{"compound": "Ga₄PAsBiSb", "space_group": "#8", "system": "2 + 2 superlattice", "method": "PET-OMat-S (machine-learned potential)", "mean atomic volume [Å³ per atom]": 26.9}
{"compound": "WMoNb₂S₂Se₆", "space_group": "#25", "system": "1 + 1 superlattice", "method": "DFT (PBE)", "density of states within about 0.4 eV of the Fermi energy [states/eV per atom]": 0.446}
{"compound": "NiMnFe₂B₄", "space_group": "#6", "system": "1 + 1 superlattice", "method": "r2SCAN meta-GGA", "density of states within about 0.4 eV of the Fermi energy [states/eV per atom]": 0.409, "spin polarization around the Fermi energy [%]": -23.73, "maximum local spin moment [μB]": 2.117}
{"compound": "Ga₂Al₂Ba", "space_group": "#69", "system": "3 + 3 superlattice", "method": "PET-OMAD-S (machine-learned potential)", "ΔHf [eV/atom]": -0.34}
{"compound": "SnGeC2", "space_group": "P63mc", "method": "DFT (PBEsol)", "hole eff. mass (directional harmonic avg.) [m₀]": 0.313}
{"compound": "bismuth telluride", "system": "atomically thin sheet, two layers, turned 180°, Te over Bi", "method": "DFT-LDA", "computed smallest direct gap [eV]": 0.661}
{"compound": "SnS2", "system": "sheet, two layers, parallel, S over S", "method": "HSE06 hybrid DFT", "computed smallest direct gap [eV]": 2.593}
{"compound": "fcc silver", "method": "DFT (PBEsol)", "density of states within about 0.4 eV of the Fermi energy [states/eV per atom]": 0.261, "direction-averaged Drude plasma frequency [eV]": 9.230, "bulk resistivity × MFP, directional mean [10⁻¹⁶ Ω m²]": 8.314, "experiment": "plasma energy 9.12 eV (Drude model)"}
{"compound": "Ga₂Al₂P₂AsSb", "space_group": "#8", "system": "4 + 4 superlattice", "method": "DFT (PBEsol)", "effective mass of electrons [m₀]": 0.13}
{"compound": "Na2Ag2TeSe", "space_group": "P4/nmm", "system": "2 + 2 superlattice", "method": "DFT (PBEsol)", "ΔHf [eV/atom]": -0.55}
{"compound": "VTe2", "system": "sheet, two layers, parallel, Te over a deeper Te", "method": "LDA (VWN)", "density of states within about 0.2 eV of the Fermi energy [states/eV per atom]": 0.837, "maximum local spin moment [μB]": 0.000}
{"compound": "indium monotelluride", "system": "atomically thin sheet, two layers, turned 180°, Te over Te", "method": "HSE03", "computed band-gap energy [eV]": 1.70}